Computed values

rev-vdW-DF2 predicts that the band of the antisymmetric Si-H stretch of SiH3 bonded to Si (2 modes per cell) at the reacting site after the step SiH4(g) → SiH3* + H* (at two neighbouring top atoms (bare Si and bare Si)) on otherwise hydrogen-covered silicon (111) face (cell area 1.2 nm²) (remark: the product may have lower forms) has an intensity-weighted mean harmonic frequency of 2143 1/cm.
r²SCAN+rVV10 gives the band of the symmetric N-C stretch of CH3 bonded to N (mixed with the rock of CH3 bonded to N; 2 modes per cell) at the reacting site after the step O-H* + HfCp(NMe2)3 → O-Hf(C5H5)(NMe2)2* + HNMe2 on (101)-oriented alpha-cristobalite SiO$_2$ with 4.9 Q3 Si-OH surface sites per nm² (cell area 1.6 nm²) (remark: such values missed their lab check in r2SCAN+rVV10; the product may have lower forms) an intensity-weighted mean harmonic frequency of 947 1/cm and a vibrational wavenumber in the harmonic approximation with hydrogen exchanged for deuterium of 834 1/cm.